Within r²SCAN, the Zr-Nb-Mn-Be compound Zr2Nb6Mn9Be2 (P-6m2, #187) (spin polarisation off) is found to have a theoretical density of 7.96 g cm⁻³, an E_coh of 4.48 eV atom⁻¹ and a DOS(EF) of 0.79 per eV per atom.
Within r2SCAN+rVV10, MgZrSe3 (magnesium zirconium selenide) (R3c, #161) is found to have a magnetic moment per atom of 0.0 μB per atom.
Within r2SCAN+rVV10, Zn3SnO5 (Pbcm) is found to have an atomic volume of 12 Å^3/atom.
Within r²SCAN, a (001) slab of TaNb4Fe4P4 (tantalum niobium iron phosphide) (I4/m, #87) is found to have a surface energy of 2.4 J m⁻².